aluminum antimonide / DFT (PBE) / a-axis lattice constant: 6.232 angstrom / crystal density: 4.082 g cm⁻³ / average nearest-neighbor distance: 2.699 angstrom / mean separation ⟨d⟩ between aluminum and its 4 closest neighbors: 2.699 angstrom [lab value: a = 6.136 Å (sphalerite, 298 K), density = 4.26 g/cm³ (cubic, 298 K)]
In₃GaSe₂S₂ (Pm) / PBE+D3 (remark: doubtful: it includes the strain energy of another functional's geometry) / ΔE_f: -0.57 eV/atom